PET-OMat-S (machine-learned potential) gives GaAl4BN6 (P3m1) (remark: without LO-TO splitting) a highest phonon wavenumber at q = 0 (without LO–TO splitting) of 1103 1/cm.
DFT-PBEsol predicts that an isolated sheet of SrHfS6 has a nearest-neighbor distance averaged over all atoms of 2.604 Å, a thickness t measured between outermost atomic centres of 8.379 Å, a unit-cell parameter a of 3.602 Å and an average S-site bond length (first coordination sphere) of 2.755 Å.